1. Zr4RhGe (I422): r2SCAN d$_{NN}$(Rh–Ge) 2.73 Å, d$_{NN}$(Zr–Rh) 2.83 Å
2. Sc$_3$Mg$_2$Cu$_2$ (Cmmm): r2SCAN smallest copper–copper separation d$_{min}$ 2.49 Å, d$_{NN}$(Mg–Cu) 2.69 Å, d$_{NN}$(Sc–Cu) 2.71 Å, d$_{NN}$(Sc–Mg) 3.16 Å
3. Rb$_2$CeTeO$_6$ (Fm$\bar{3}$m): r2SCAN d$_{NN}$(Te–O) 1.95 Å, d$_{NN}$(Ce–O) 2.26 Å, d$_{NN}$(Rb–O) 2.98 Å
4. ZnZr$_4$N$_2$S (P$\bar{6}$m2): r2SCAN d$_{NN}$(Zr–N) 2.25 Å, d$_{NN}$(Zr–S) 2.64 Å, d$_{NN}$(Zn–Zr) 2.93 Å
5. C$_4$H$_4$N$_4$O$_2$ (P2$_1$/c): r2SCAN+rVV10 d$_{NN}$(H–N) 1.01 Å, d$_{NN}$(C–H) 1.08 Å, d$_{NN}$(O–N) 1.23 Å, d$_{NN}$(C–N) 1.32 Å, smallest carbon–carbon separation d$_{min}$ 1.39 Å
6. YAgInSn (Pmmm): r2SCAN d$_{NN}$(Ag–In) 3.14 Å, d$_{NN}$(Y–Sn) 3.14 Å
7. Rb2ZnSnBr6 (R-3): r2SCAN+rVV10 d$_{NN}$(Zn–Br) 2.61 Å, d$_{NN}$(Sn–Br) 2.91 Å, d$_{NN}$(Rb–Br) 3.45 Å
8. TaFeRhZn (F$\bar{4}$3m): r2SCAN d$_{NN}$(Fe–Zn) 2.63 Å, d$_{NN}$(Ta–Fe) 2.63 Å, d$_{NN}$(Ta–Rh) 2.63 Å
9. RbAg$_3$SeS (C2/m): r2SCAN d$_{NN}$(Ag–S) 2.50 Å, d$_{NN}$(Ag–Se) 2.63 Å, d$_{NN}$(Rb–S) 3.42 Å
10. Rb$_4$MgU$_3$O$_{12}$ (Im$\bar{3}$m): r2SCAN d$_{NN}$(U–O) 1.98 Å, d$_{NN}$(Mg–O) 2.30 Å, d$_{NN}$(Rb–O) 3.03 Å
11. ordered Hf$_{0.8}$Zr$_{0.2}$Ru (P4/mmm): r2SCAN d$_{NN}$(Hf–Ru) 2.79 Å, d$_{NN}$(Zr–Ru) 2.82 Å
12. Eu2TbPuO6 (C2/m): r2SCAN d$_{NN}$(Pu–O) 2.20 Å, d$_{NN}$(Tb–O) 2.24 Å, d$_{NN}$(Eu–O) 2.36 Å
13. Sr$_2$Si (P6$_3$/mmc): r2SCAN d$_{NN}$(Sr–Si) 3.11 Å, smallest strontium–strontium separation d$_{min}$ 3.64 Å
14. Cu$_4$CrS$_4$ (I$\bar{4}$2m): r2SCAN d$_{NN}$(Cr–S) 2.24 Å, d$_{NN}$(Cu–S) 2.30 Å
15. KSbClF3 (Pbca): r2SCAN d$_{NN}$(Sb–F) 1.96 Å, d$_{NN}$(K–F) 2.66 Å, d$_{NN}$(Sb–Cl) 3.07 Å
16. BaCuPaS4 (P21/m): r2SCAN d$_{NN}$(Cu–S) 2.23 Å, d$_{NN}$(Pa–S) 2.61 Å, d$_{NN}$(Ba–S) 2.98 Å
17. Mn$_2$IrO$_6$ (Pnnm): r2SCAN+U d$_{NN}$(Mn–O) 1.93 Å, d$_{NN}$(Ir–O) 1.96 Å
18. SrLaCu$_2$Si$_2$ (P$\bar{3}$m1): r2SCAN d$_{NN}$(Cu–Si) 2.40 Å, d$_{NN}$(La–Si) 3.20 Å, d$_{NN}$(Sr–Cu) 3.31 Å
19. SrRuSb$_2$ (P4/nmm): r2SCAN+rVV10 d$_{NN}$(Ru–Sb) 2.59 Å, smallest antimony–antimony separation d$_{min}$ 3.10 Å, d$_{NN}$(Sr–Sb) 3.39 Å
20. Li$_4$MgGa (P6/mmm): r2SCAN smallest lithium–lithium separation d$_{min}$ 2.51 Å, d$_{NN}$(Mg–Ga) 2.80 Å
21. Ba$_4$Zn$_3$Si$_5$ (P$\bar{6}$m2): r2SCAN smallest silicon–silicon separation d$_{min}$ 2.48 Å, d$_{NN}$(Zn–Si) 2.48 Å, d$_{NN}$(Ba–Si) 3.50 Å, d$_{NN}$(Ba–Zn) 3.50 Å
22. HfIrSi (Pnma): r2SCAN d$_{NN}$(Ir–Si) 2.44 Å, d$_{NN}$(Hf–Si) 2.78 Å
23. Ca$_3$Mg$_2$Zn$_2$ (C2/m): r2SCAN smallest zinc–zinc separation d$_{min}$ 2.55 Å, d$_{NN}$(Mg–Zn) 2.89 Å, d$_{NN}$(Ca–Zn) 3.06 Å
24. Ba$_2$Pt$_4$AuGa$_3$ (P$\bar{4}$m2): r2SCAN d$_{NN}$(Pt–Ga) 2.52 Å, d$_{NN}$(Pt–Au) 2.72 Å, d$_{NN}$(Ba–Pt) 3.39 Å
25. BaAu6Zn (R-3m): r2SCAN d$_{NN}$(Au–Zn) 2.54 Å, d$_{NN}$(Ba–Au) 3.39 Å
26. Rb$_2$LaBiSe$_4$ (P2/m): r2SCAN+rVV10 d$_{NN}$(Bi–Se) 2.97 Å, d$_{NN}$(La–Se) 3.01 Å, d$_{NN}$(Rb–Se) 3.41 Å
27. Na$_2$NpVO$_6$ (C2/m): r2SCAN+U d$_{NN}$(V–O) 1.82 Å, d$_{NN}$(Np–O) 2.00 Å, d$_{NN}$(Na–O) 2.36 Å
28. TaV2Ru3 (P4/mmm): r2SCAN d$_{NN}$(V–Ru) 2.49 Å, d$_{NN}$(Ta–Ru) 2.87 Å
29. Sr2MgMoO6 (Fm-3m): r2SCAN d$_{NN}$(Mo–O) 1.91 Å, d$_{NN}$(Mg–O) 2.04 Å, d$_{NN}$(Sr–O) 2.79 Å
30. KVS$_2$ (C2/c): r2SCAN+rVV10 d$_{NN}$(V–S) 2.23 Å, d$_{NN}$(K–S) 3.34 Å
31. trigonal AgLaP2Se6 (P-31c): r2SCAN+rVV10 d$_{NN}$(P–Se) 2.19 Å, d$_{NN}$(Ag–Se) 2.89 Å, d$_{NN}$(La–Se) 3.03 Å
32. MgIr$_2$Ge$_2$ (P4/nmm): r2SCAN d$_{NN}$(Ir–Ge) 2.42 Å, d$_{NN}$(Mg–Ge) 3.03 Å